Computed values

CaAgCuSi2, (100)-oriented film, ca. 8 Å thick; HISS; calculated energy band gap 0.00 eV
MoPt3 [P63/mmc]; PBEsol; calculated energy band gap 0.00 eV
W2S3Se [Cm]; HSE06@PBE; calculated energy band gap 1.42 eV
Sc2TaNbO8 [P2]; PBE0; calculated energy band gap 5.96 eV
Sc2Au6In(100) [C2/m], 8.7 Å thick layer; r2SCAN; calculated energy band gap 0.00 eV
TiSiC2 [P-4m2]; HSE06; calculated energy band gap 1.05 eV
Ta2VFe(110) [Fm-3m], 4.3 Å thick layer; HSE06; calculated energy band gap 0.00 eV
Zr4CSb2As, (11-20)-oriented film, ~7 Å thick, outermost Sb replaced by P; HSE03; calculated energy band gap 0.00 eV
Cs2O8IBr [I-4m2]; HSE06 (remark: doubtful: two programs disagree under PBEsol); calculated energy band gap 4.83 eV
PdF3 [P321]; optB86b-vdW; calculated energy band gap 0.00 eV
Ti4SiC2S [P-6m2], (11-20) surface, 6.2 Å film; HSEsol; calculated energy band gap 0.00 eV
Ba2IrAu [R3m]; r2SCAN; calculated energy band gap 0.00 eV
SrHN [Cmcm]; mBEEF; calculated energy band gap 1.92 eV
RuRh5Al6(001) [Immm], 18.9 Å thick layer; HSE03; calculated energy band gap 0.00 eV
Y2SnC(11-20) [P63/mmc], 7.2 Å thick layer; HSE06; calculated energy band gap 0.00 eV
Sc2MnRh3 [P-3m1]; HSE06; calculated energy band gap 0.00 eV